## Zr3TiO8 [Pmm2]
GGA-PBEsol results
heat of formation: -3.39 eV/atom

## H (hydrogen) [Cmmm]
PBE0 results
computed direct band gap: 11.17 eV
observed: H2 (solid, P63/mmc): band gap = 15.0 eV (solid molecular hydrogen)

## PbGe4S5 [I4/mmm]
AM05 results
computed bandgap: 0.00 eV

## InGaP2 [P3m1], -3% uniaxial strain along [1-100]
PET-MAD-S 1.6 (machine-learned potential) results
V/N: 22.6 Å³ per atom